First-principles data

Calculations on the (100) surface of Au1 Pt2 Zn6 in C2/m (8.1 Å slab) with HSE12s (remark: doubtful: it includes the strain energy of another functional's geometry) yield a specific surface energy of 1.45 J m⁻². Calculations on the (100) surface of Sr2CuWO6 in I4/m (10.7 Å film) with DFT (PBEsol) yield a specific surface energy of 0.99 J m⁻². Calculations on the (10-10) surface of Mn5 Si1 in P-62m (7.3 Å slab) with DFT (PBEsol) (remark: doubtful) yield a specific surface energy of 3.05 J m⁻². Calculations on the (110) surface of ZrNb3C2N2 in P4/mmm (4.5 Å film) with DFT (PBEsol) yield a specific surface energy of 1.67 J m⁻². Calculations on the (100) surface of Bi2 Ge1 Rh3 in Cmc2_1 (17.4 Å slab) with rev-vdW-DF2 (remark: doubtful: it includes the strain energy of another functional's geometry) yield a specific surface energy of 0.82 J m⁻². Calculations on the (100) surface of Hf1 Nb2 Si2 Zr1 in I4mm (3.8 Å slab) with r²SCAN+SOC (remark: doubtful: it includes the strain energy of another functional's geometry) yield a specific surface energy of 2.44 J m⁻². With DFT-LDA, we obtain for the (001) surface of Al1 Se2 Y3 in Immm (19.0 Å slab) a specific surface energy of 1.28 J m⁻². With HSE06 hybrid DFT, we obtain for the (110) surface of Fe5Ir in P4/mmm (7.9 Å film) (remark: doubtful: it includes the strain energy of another functional's geometry) a specific surface energy of 2.37 J m⁻². With DFT (PBEsol), we obtain for the (100) surface of Ru1 Zn3 in I4/mmm (3.7 Å slab) a specific surface energy of 1.73 J m⁻². With r2SCAN meta-GGA, we obtain for the (11-20) surface of titanium in R-3m (4.3 Å slab) a specific surface energy of 2.00 J m⁻². When Ti (P63/mmc) is measured, the mean surface energy is 1.7 J/m². Calculations on the (111) surface of Al2 O1 Y6 in Fm-3m (5.5 Å slab) with DFT (PBEsol) yield a specific surface energy of 1.17 J m⁻². With r2SCAN meta-GGA, we obtain for the (010) surface of Sr2Cu in Pnma (6.4 Å film) a specific surface energy of 0.55 J m⁻². Calculations on the (10-10) surface of barium iridate in P6_3mc (19.8 Å slab) with DFT (PBEsol) yield a specific surface energy of 0.48 J m⁻². Calculations on the (010) surface of LaPd8In2 in P-1 (6.2 Å film) with HSE06 hybrid DFT (remark: doubtful: it includes the strain energy of another functional's geometry) yield a specific surface energy of 1.23 J m⁻². With DFT (PBEsol), we obtain for the (110) surface of magnesium tin nitride in I-42d (6.8 Å slab) a specific surface energy of 1.71 J m⁻². With HSE06 hybrid DFT, we obtain for the (11-20) surface of BaCuSi in P-6m2 (12.3 Å film) (remark: doubtful: it includes the strain energy of another functional's geometry) a specific surface energy of 0.77 J m⁻². Calculations on the (010) surface of MgCd4Se5 in Cm (6.4 Å film) with r²SCAN+D4 (remark: doubtful: it includes the strain energy of another functional's geometry) yield a specific surface energy of 0.50 J m⁻². Calculations on the (110) surface of C1 Hf4 N3 in P4/mmm (11.3 Å slab) with SevenNet-0 (machine-learned potential) yield a specific surface energy of 1.28 J m⁻². With r2SCAN meta-GGA, we obtain for the (010) surface of Au3 Mg1 Zn4 in C2/m (5.5 Å slab) a specific surface energy of 1.15 J m⁻². Calculations on the (100) surface of Ag1 Ge2 Hf1 in P4/nmm (3.8 Å slab) with PET-MAD-S 1.6 (machine-learned potential) yield a specific surface energy of 1.31 J m⁻². With DFT-LDA, we obtain for the (001) surface of I1 Pd1 Te1 in P4_2/mmc (5.6 Å slab) (remark: doubtful: it includes the strain energy of another functional's geometry) a specific surface energy of 0.39 J m⁻². With HSE06 hybrid DFT, we obtain for the (110) surface of Co1 Fe2 Ni1 Pt2 in P4mm (3.7 Å slab) (remark: doubtful: it includes the strain energy of another functional's geometry) a specific surface energy of 1.88 J m⁻². Calculations on the (010) surface of Se2 Te1 Zn3 in Cc (18.4 Å slab) with Stillinger-Weber (force field) yield a specific surface energy of 0.83 J m⁻². With r2SCAN meta-GGA, we obtain for the (010) surface of N3 Sc1 Ti2 in Immm (6.4 Å slab) a specific surface energy of 1.43 J m⁻².